transition-state theory on r2SCAN+rVV10 (no better than guessing on published processes) predicts that the initial uptake of MoCl5 after the inhibitor C6H6 (100 Pa; a full layer wherever it stays) on clean Mo(110) vs. amorphous SiO2 with 4.1 OH/nm² (precursor pressure of 10 Pa) (remark: this method missed its lab check on sticking probabilities; first steps on ideal surfaces, not a film's selectivity; one patch of a glass that a learned potential made; the slab has a lower form; this approach missed its lab check on selectivity; uptake on Mo(110) may be too high; uptake on SiO2 may be too low) has a log10 of the ratio of the uptake rate on Mo(110) to that on SiO2 at 250 °C of 1.0, a log10 of the ratio of the uptake rate on Mo(110) to that on SiO2 at 400 °C of 1.8 and a log10 of the ratio of the uptake rate on Mo(110) to that on SiO2 at 550 °C of 2.2.